Computed values

| Formula | Space group | System | Method | Remark | Result |
|---|---|---|---|---|---|
| MgGa2SSe3 | P1 | uniaxial [001] strain of +1% | hybrid DFT (HSE06) | doubtful: two programs disagree under PBEsol | shortest distance from Ga to its first shell of neighbours 2.299 Å |
| CaGa4O7 | C2/c | - | DFT (r2SCAN) | - | shortest distance from Ga to its first shell of neighbours 1.809 Å; longest distance from Ga to its first shell of neighbours 1.886 Å |